| Compound | Symmetry | Functional | ΔHf [eV per atom] |
|---|---|---|---|
| Ba₂Au | Pnma | r²SCAN | -0.5 |